Crystal & Space group & Theory & Formation energy from the elements [eV atom⁻¹] \\
\hline
Rb7CaLu6F27 & Imm2, no. 44 & r²SCAN & -3.86 \\
Li2AuBi & F-43m, no. 216 & r²SCAN+rVV10 & -0.45 \\
Li2MgPb & Fm-3m, no. 225 & r²SCAN & -0.31 \\
KPd2Te3 & R-3m & r²SCAN+rVV10 & -0.59 \\
RbBiTi2O6 & P4mm & PBEsol & -2.47 \\
CsCu4P2 & R-3m, no. 166 & r²SCAN & -0.24 \\
HZO (HfZrO4) & P2_1/c, no. 14 & r²SCAN & -3.76 \\
La2NF & R-3m, no. 166 & r²SCAN+rVV10 & -2.33 \\